DFT results

## MnFeAu₂ (Pmmm, orthorhombic)
PBEsol results
density: 14.06 g cm⁻³
average distance from each atom to its closest neighbor: 2.694 Å
unit cell dimension a: 2.912 Å
b lattice parameter: 3.488 Å
lattice parameter c: 5.867 Å
mean distance d_avg of the 12 nearest atoms from the Au site: 2.777 Å